crystal & space group & functional & result \\
\hline
VRbCl$_6$ & C2/m, no. 12 & r2SCAN + SOC & SOC-induced valence-band spin splitting 0.00 meV; linear spin-splitting coefficient for holes 0.00 eV Å; conduction-band spin splitting 0.00 meV; conduction-band spin-splitting constant α 0.00 eV Å \\
ZnLi$_2$SiSe$_4$ & Pc, no. 7 & r2SCAN & effective electron mass along c* 0.58 m₀; electron effective mass along a 0.77 m₀; m$_e$* along b 2.2 m₀ \\